Compound & Space group & Theory & Longitudinal wave speed cL in a polycrystal [km/s] & S-wave velocity of the polycrystalline material [km/s] & Debye temperature from elastic constants [K] \\
\hline
Fe7InN2 & Fm-3m & SevenNet-l3i5 (machine-learned potential) & 6.465 & 2.712 & 410.6 \\
LaY5C3Se3 & Cm & PBEsol & 5.633 & 3.321 & 402.0 \\
Cs2MgCdSbAs & I212121 & PBEsol & 2.695 & 1.599 & 164.4 \\
Nb3Ga2C & P4132 & PBEsol & 6.516 & 3.654 & 498.0 \\